Simulation summary

In3As2Sb (P3m1, trigonal), +1.5% [11-20] uniaxial strain, lateral dimensions fixed; PET-OMat-S (machine-learned potential); E(ε) − E(0): 1.511 meV per atom; axial stress under uniaxial loading (tensile positive): 1.056 GPa
TaWS2Se2, two-dimensional crystal, uniaxially strained in-plane by +1.6%, normal to a shortest lattice vector, remaining dimensions unchanged; r²SCAN; density of electronic states g(E) within roughly 0.2 eV on either side of the Fermi level: 0.383 states/eV per atom; E(ε) − E(0): 2.918 meV per atom; 2D uniaxial stress σ (positive in tension): 1.926 N/m
MnFePtNi (P4mm, tetragonal); MACE-MPA-0 (machine-learned potential); V/N: 13 Å³/atom
Na2CaOF2 (P4/mmm), +1% biaxial strain in the (001) plane; PET-OMat-S+D3(BJ) (machine-learned potential); E(ε) − E(0): 1.031 meV per atom; mean in-plane stress (negative in compression): 0.989 GPa